First-principles data

| Formula | Space group | Method | Calculated band-gap energy [eV] |
|---|---|---|---|
| AsP3 | Cm | r²SCAN+rVV10 | 0.00 |
| Mg2HgZnSe4 | Cm | GW (G0W0@r²SCAN) | 1.54 |